Computed values

bixbyite diindium trioxide (No. 206), O-Ti pair (O<sub>i</sub>–Ti<sub>In</sub>), charge +2, spin 1/2, on the In site with 6 O at a mean 2.19 Å, about C1 symmetry, nucleus: In with 6 O at 2.09 to 2.27 Å, 2.27 Å from the atom with the most spin / r2SCAN on HSE06 geometries (remark: the isotropic part lacks core polarization) / A<sub>iso</sub>(¹¹⁵In): -24.4 MHz / axial hyperfine parameter b for indium-115 (with A∥ = a + 2b): 0.83 MHz
a Si dangling bond (backed by two Si and one O) near the interface of HfO2 on Si(001), 0.4 Å into the Si from interface 1, the upper (001) face of Si against HfO2, total charge 0, reaction: Si-H + HF → Si-F + H2 / HISS (remark: one path at one site in one model; not checked against measurements) / E<sub>a</sub> (forward): 0.78 eV / reverse barrier: 1.86 eV / E<sub>FS</sub> − E<sub>IS</sub>: -1.08 eV
AlH2Cp adsorbed on Al/Cu-terminated θ-CuAl2(101) / r2SCAN+rVV10//rev-vdW-DF2 (remark: the same calculation in rev-vdW-DF2 missed its lab check on binding energies) / harmonic ΔG<sub>ads</sub> at 200 °C, 10 Pa: -0.49 eV / harmonic ΔG<sub>ads</sub> at 300 °C, 10 Pa: -0.22 eV / harmonic ΔG<sub>ads</sub> at 400 °C, 10 Pa: 0.04 eV
amorphous In-Zn oxide (In:Zn = 5:1), O atom (of a hydroxyl; neighbours Zn at 2.02 Å (which has 4 O), In at 2.18 Å (6 O), In at 2.37 Å (6 O); H at 0.992 Å; 0.99 Å from the defect) at interstitial H (charge +1; as a hydroxyl; nearest metals Zn at 2.4 Å, In at 2.6 Å, In at 2.7 Å, In at 3.0 Å and In at 3.1 Å), 1 eV broadening, energy scale calibrated to ZnO's measured peak / LAK with a full core hole on r2SCAN geometries (remark: not checked against measurements; a learned potential made the glass) / peak absorption cross section at the oxygen K edge (1st peak out of 2): 0.86 Mb / O K-edge absorption cross section at the 2nd of 2 peaks: 1.34 Mb
initially bare Si0.5Ge0.5(100), with buckled dimers (p(2×2)), after adsorbing 9.8 Cl per nm², removal of one surface atom as GeCl4(g), 1.23 nm² cell / rev-vdW-DF2//r2SCAN+rVV10 (remark: not checked against measurements; a rebuilt layer, which a real surface needn't reach; an upper bound; one random arrangement of the alloy) / energy cost of removal at the easiest site found, with any ligands abstracted from the surface: 2.95 eV
second intermediate in the aqueous cleavage of the Si-Ge bond of SiH3-GeH3 (a cluster model of SiGe) by F⁻ with NH4⁺, 3 further explicit waters, etchant at 1 mol/L, its parts already together, associative path; at this point: with the bond broken and a new group on the center / B3LYP-D4/C-PCM / length of the Si–Ge bond to the leaving group: 3.549 Å / interatomic distance between Si and F in the new bond: 1.667 Å / angle between the newly bound group and the leaving group at the reaction center: 162 degrees
In-Ga-Zn oxide (amorphous, 10:1:1 metal atomic ratio), In atom (with a share of the trapped electrons; neighbours O at 2.06, 2.21, 2.22, 2.24 and 2.29 Å; nearest metal In at 3.03 Å; 2.75 Å from the defect) at interstitial H (charge -1; as a hydroxyl; nearest metals Zn at 2.5 Å, In at 2.6 Å, In at 2.8 Å, In at 2.9 Å and In at 3.3 Å) / r2SCAN meta-GGA (remark: a learned potential made the glass; it may ionize in a larger cell; metals trap two of the electrons, and in HSE06 such forms are almost never as stable as charge +1) / change in s-orbital occupation in the atomic sphere relative to the same atom in the defect-free structure: 0.05
Sr,W co-doped antipolar orthorhombic Pbca HfO<sub>2</sub> with 6.25% Sr and 6.25% W on the cation sites, stress-free, one quasi-random Hf28Sr2W2O64 cell / DFT-LDA (remark: not checked against measurements) / shortest edge length of the pseudo-cubic unit cell: 4.980 Å / intermediate pseudocubic lattice parameter: 5.030 Å / longest edge of the pseudocubic cell: 5.185 Å
β-trisilicon tetranitride (No. 176), P on the Si site (P<sub>Si</sub>), charge -3, P relaxed off the site, like an interstitial beside a vacancy, no free-carrier scattering, averaged over directions / HSE06 (partly with r2SCAN force constants) + T-matrix and Boltzmann transport (remark: the same calculation in r2SCAN missed its lab check on dopants that give free carriers; the defect's scattering is probably a little low; may not be converged in the phonon mesh; this method makes the pure crystal's conductivity far too high) / κ<sub>ph</sub> (T = 300 K, n<sub>def</sub> = 1 × 10¹⁷ cm⁻³): 204 W/(m·K) / κ<sub>lat</sub>(300 K) at a defect concentration of 1×10¹⁸ cm⁻³: 198 W/(m·K) / lattice thermal conductivity κ<sub>l</sub> (300 K, 1e19 defects/cm³): 161 W/(m·K) / κ<sub>latt</sub>(300 K) at a defect concentration of 1×10²⁰ cm⁻³: 82.9 W/(m·K) / κ<sub>ph</sub> (T = 300 K, n<sub>def</sub> = 1 × 10²¹ cm⁻³): 33.7 W/(m·K)
surface step Zn(C<sub>2</sub>H<sub>5</sub>)(dmap)* → Zn(C<sub>2</sub>H<sub>5</sub>)* + dmap* on the Ni(111) surface, dmap: 1-dimethylamino-2-propoxide / r2SCAN+rVV10//rev-vdW-DF2 (remark: this method puts whole depositions too far uphill) / surface reaction energy ΔE, each adsorbate in its own cell: -0.39 eV
substitutional W on an Zn site with added H near the amorphous Al<sub>2</sub>O<sub>3</sub>/amorphous InGaZn<sub>4</sub>O<sub>7</sub> interface, 2.7 Å into the amorphous InGaZn4O7 from interface 1 / r2SCAN meta-GGA (remark: one site in one model; includes a wider rearrangement of the stack; an unsure charge correction; not checked against measurements) / binding energy (positive if bound) relative to interstitial H 6.9 Å into the amorphous InGaZn<sub>4</sub>O<sub>7</sub>, Fermi level at the VBM of amorphous InGaZn<sub>4</sub>O<sub>7</sub>: -0.26 eV / E<sub>b</sub>(H) referenced to H interstitial 6.9 Å inside a-InGaZn<sub>4</sub>O<sub>7</sub>, bound > 0, E<sub>F</sub> = midgap of a-InGaZn<sub>4</sub>O<sub>7</sub>: -0.26 eV / H dissociation energy to interstitial H 6.9 Å into a-InGaZn<sub>4</sub>O<sub>7</sub>, E<sub>F</sub> at the CBM of a-InGaZn<sub>4</sub>O<sub>7</sub>: -0.26 eV
Nb<sub>2</sub>O<sub>5</sub> with an amorphous structure, reaction Nb-O + HCl → Nb-Cl + H-O of one molecule with one Nb-O bond, at one 1.9 Å bond picked as typical, with the attacked Nb bonded to 6 O, and the leaving O to 3 Nb at angles of 106° and 131° to the bond / r2SCAN on r2SCAN+rVV10 geometries (remark: the same calculation in r2SCAN+rVV10 missed its lab check on reaction energies; a learned potential made the glass; other bonds change too; the search is unsure in glasses with a metal; the molecule falls apart with no barrier; the attacked bond doesn't fully break; includes a lasting rearrangement of the glass) / reaction energy relative to the gas-phase molecule and the pristine glass (negative = exothermic): 0.59 eV
β-PbF<sub>2</sub> (111) surface, reaction Pb* + 2 F* + 2 SiBr4(g) → Pb vacancy + PbBr2(g) + 2 SiFBr3(g) at a top Pb atom (originally bonded to 7 F), 1.35 nm² cell / HSE06-D3(BJ)//r2SCAN+rVV10 (remark: r2SCAN+rVV10 missed its lab check on which materials etch; may include a rearrangement of the surface; the vacancy's form may be peculiar to r2SCAN+rVV10) / overall reaction energy per atom removed: 0.95 eV
hexagonal lanthanum sesquioxide (No. 164), Sr-Hf pair (Sr<sub>La</sub>–Hf<sub>La</sub>), charge +1, spin 1/2, about C1 symmetry, nucleus: La with 8 O at 2.34 to 2.86 Å, 2.81 Å from the atom with the most spin / HSE06 hybrid DFT (remark: a lower, rearranged state exists; the isotropic part lacks core polarization) / A<sub>iso</sub>(¹³⁹La): -14.8 MHz / ¹³⁹La dipolar hyperfine term A<sub>dip</sub> (A∥ = A<sub>iso</sub> + 2A_dip): -1.14 MHz
polar orthorhombic (Pca21) Hf0.5Zr0.5O2 with Ba on 6.25% of the cation sites and Nb on 12.5% of the cation sites, stress-free, one quasi-random Hf13Zr13Nb4Ba2O64 cell, lowest unconstrained path found for polarization reversal in 32 formula units / r2SCAN+rVV10 (remark: not checked against measurements; the saddle is unconfirmed) / polarization reversal barrier: 14.5 meV per formula unit
trigonal Al<sub>3</sub>Pt<sub>2</sub> (No. 164), N at a vacancy of Pt near Pt on Al's site, replacing one 2d Al atom / GGA-PBEsol (remark: not checked against measurements; a lower pair with a displaced host atom isn't counted) / ΔE<sub>f</sub> relative to the most stable N site (Pt-rich limit set by E<sub>f</sub> = 0 for a native defect): 0.53 eV / ΔE<sub>f</sub> relative to the most stable N site (Al-rich limit set by E<sub>f</sub> = 0 for a native defect): 3.74 eV / formation energy relative to the most stable N site, at the midpoint of the chemical potential range: 1.86 eV
the gas-phase oxidative addition Cu(acac) + CH3OH → CuH(CH3O)(acac), acac: acetylacetonate / ωB97X-D3(BJ) (remark: a species has a lower, rearranged form) / r(O···H) in the product (cleaved bond): 2.09 Å / Mayer bond order of the broken O-H bond in the product: 0.08 / Cu–O internuclear separation for the product's new bond: 1.76 Å / Cu–O Mayer bond order in the product (new bond): 0.95 / Cu–H internuclear separation for the product's new bond: 1.41 Å / Cu–H Mayer bond order in the product (new bond): 0.81
hexagonal titanium disilicide (No. 180), (0001)-oriented surface, C40 structure, 19.7 Å slab, relaxed in the 1×1 cell, cut between atomic planes 2.19 Å apart, with Ti and Si outermost on both sides, for the outermost Ti atom / r2SCAN meta-GGA / vertical shift from the bulk lattice site (positive towards the vacuum): 0.02 Å / displacement parallel to the surface from the ideal bulk site: 0.00 Å / Bader effective charge Q: 1.21 e / shortest Ti-Si interatomic distance: 2.608 Å
BN monolayer supported on a polar α-In<sub>2</sub>Se<sub>3</sub>-like In<sub>2</sub>Te<sub>3</sub> monolayer, √3×√3 on 1×1 cells, rotated by 30°, the polar layer strained to fit, the polar layer's dipole away from BN, which lies on its sixfold side / optB86b-vdW (remark: not checked against measurements; sensitive to the choice of valence shells) / E<sub>b</sub>: 17.04 meV Å⁻² / vdW gap d<sub>vdW</sub> (atomic plane to atomic plane): 3.550 Å
reaction (CH₃)₂NNH₂* → N(CH₃)₂* + NH₂* on Mo(110) precovered with 2.3 (EtCp) per nm², lateral cell area: 1.75 nm² / harmonic transition-state theory on RPBE//rev-vdW-DF2 (remark: may be too fast, as any rise to the separated fragments isn't counted; the reactant is unbound in this method, so this means little) / decadic logarithm of the forward rate coefficient in s⁻¹ at 200 °C: 5.1 / decadic logarithm of the forward rate coefficient in s⁻¹ at 300 °C: 6.4 / decadic logarithm of the forward rate coefficient in s⁻¹ at 400 °C: 7.3
near-interface V_Ga, fully strained (pseudomorphic) Al<sub>0.5</sub>Ga<sub>0.5</sub>N on GaN(0001), 1.6 Å into the Al0.5Ga0.5N from interface 1, the Ga face, (0001), of GaN against Al0.5Ga0.5N, at a site bonded to 4 N, Fermi level at the VBM of GaN, against α-Ga / HISS (remark: one site in one model; a hybrid's energy for a metal is a doubtful reference; not checked against measurements) / formation energy for a defect charge of 0: 8.03 eV / formation energy for a defect charge of -1: 9.71 eV / formation energy for a defect charge of -2: 11.89 eV / formation energy for a defect charge of -3: 14.55 eV
wurtzite gallium mononitride, Zn-Ca pair (Zn<sub>Ga</sub>–Ca<sub>Ga</sub>), charge -1, spin 1/2, about Cs symmetry, nucleus: N with 3 Ga at 1.91 to 1.92 Å and 1 Zn at 2.00 Å, 3.11 Å from the atom with the most spin, mean of 2 alike / HSE06 hybrid DFT / atomic p spin population ρ<sub>p</sub> (PAW sphere): 0.018 electrons
GeSe with an amorphous structure, one H2O molecule, at one cell's lowest site, centred 3.1 Å from the nearest atom of the undisturbed glass, closest contact O to Ge 3.01 Å, at rest / r2SCAN+rVV10 (remark: a learned potential made the glass) / highest harmonic vibrational wavenumber of the guest in the rigid glass: 3790 cm⁻¹ / 2nd highest harmonic vibrational wavenumber of the guest in the rigid glass: 3680 cm⁻¹ / 3rd highest harmonic normal-mode frequency of the gas species with the glass network fixed: 1580 cm⁻¹ / 4th highest harmonic eigenfrequency of the guest with the glass immobilised: 370 cm⁻¹ / 5th highest harmonic eigenfrequency of the guest with the glass immobilised: 310 cm⁻¹ / 6th highest harmonic eigenfrequency of the guest with the glass immobilised: 160 cm⁻¹
F at the Σ13 (431)[-111] STGB in fcc Cu, substituting for Cu 0.8 Å from the boundary plane, one solute atom per 0.98 nm² / r2SCAN meta-GGA (remark: this method missed its lab check; the solute relaxes over 1 Å off that site) / impurity segregation energy with respect to the substitutional position in bulk Cu (negative = attractive): -0.79 eV